According to CCSD(T)//ωB97X-D3(BJ), the ionizing collision of an electron with a free RhCl(OH) molecule producing Rh(OH) + Cl⁺ + 2e (remark: not checked against measurements) has a thermochemical threshold energy at 0 K of 16.43 eV.

At the transition-state theory on HSE06-D3(BJ)//r2SCAN+rVV10 level, the reaction SnCl4(g) + H* → SnCl3* + HCl(g) (exchange with a surface group; the two bonds swap partners) at a surface Ge atom next to Ge on H-covered Si(001)-2×1 (2.36 nm² cell) (remark: not checked against measurements; other bonds change too) shows a log10 of the rate constant of crossing the barrier in s⁻¹ (from the adsorbed state, 800 °C) of 8.1 and a log10 of the rate constant of crossing the barrier in s⁻¹ (from the adsorbed state, 1000 °C) of 8.9.

According to DFT-r2SCAN, Cl_O in amorphous In-Ga-Zn-O (In:Ga:Zn = 2:2:1) (at an O site originally bonded to In at 2.04 Å, In at 2.06 Å, In at 2.07 Å) (remark: a learned potential made the glass; not checked against measurements; one site in one model) has a transition level below conduction band (+1/-1) of -0.98 eV.

According to DFT-HSE06, N on O's site in amorphous In-Ga-Zn oxide (In:Ga:Zn = 1:1:2) (mean over 4 sites with 2 Ga + 1 Zn around the replaced O) (remark: a learned potential made the glass; not checked against measurements, and a related check on crystals missed) has a transition level above valence band (+1/-1) of 1.57 eV.

At the DFT-HSE06 level, the point defect Ni_i in tungstenite (S2W) [P63/mmc, No. 194] (remark: a lower state may be missing; this method missed its lab check on levels) shows a zero phonon line (electron capture at charge +1) of 1.18 eV, a relaxation energy (electron capture at charge +1) of 0.16 eV, a mean phonon energy (electron capture at charge +1) of 38 meV, a lower bound on the Huang Rhys factor (electron capture at charge +1) of 4.2, a classical barrier to nonradiative capture (electron capture at charge +1) of 1.63 eV and an emission peak if radiative (electron capture at charge +1) of 1.02 eV.

According to r2SCAN+rVV10//rev-vdW-DF2, the CCHCH2CCCH2CHC + O → CCHCH2CCCHCHC + OH reaction with all species adsorbed on Ir(211) (remark: the same calculation in rev-vdW-DF2 missed its lab check) has an activation barrier from the separately adsorbed reactants of 1.19 eV.

At the DFT-r2SCAN level, Mg2Ni3P [R-3m] (remark: not checked against measurements) shows an electron-phonon coupling constant λ of 0.345, a transport electron-phonon coupling constant λ_tr (along a) of 0.355, a transport electron-phonon coupling constant λ_tr (along c) of 0.444 and a logarithmic average phonon energy ω_log of 23.0 meV.

At the scalar-relativistic Hartree-Fock level, the phosphorus–chromium neutral-atom pair in isolation (lowest electronic state found, relative to the separate atoms) (remark: not checked against measurements) shows an interaction energy (1.8 Å apart) of 2.764 eV and an interaction energy (2 Å apart) of 0.836 eV.

At the RPBE ΔSCF on r2SCAN+rVV10 geometries level, a surface Ru atom (bonded to H, 6 Al and 4 Ru; 0.1 Å above the adsorbate-free surface's top heavy atom) beside reacted MeSH (split into CH3S (on Ru) and H (on Ru)) on pristine RuAl (110) facet (coverage 1.00 per nm²) (remark: its lab check passed, but had no case like this; its calibration, in a metal, may not carry over; other products may be lower) shows a core-level Ru 3d5/2 binding energy (from the Fermi level, calibrated to one measured line) of 278.65 eV.

According to PBEsol on r2SCAN+rVV10 geometries, anatase TiO2 with 1 C for Ti in 8 formula units (stress-free, space group P1, the ideal anatase cell's axes a ≤ b) (remark: this method missed its lab check) has an optical permittivity along a of 6.12, an optical permittivity along b of 5.56 and an optical permittivity along c of 5.49.

According to PBE0-D3(BJ)//ωB97X-D3(BJ), the gas-phase DEA reaction SOF4 + e⁻ → SF4⁻ + O (remark: not checked against measurements) has a thermochemical threshold energy at 0 K of 1.99 eV.

At the RPBE//rev-vdW-DF2 level, CHCHCHC* dissociation into CHCHC* and CH* on the Al/Sc-terminated Al3Sc(111) surface (remark: a much lower path may exist) shows an activation barrier from the adsorbed reactant of 1.52 eV.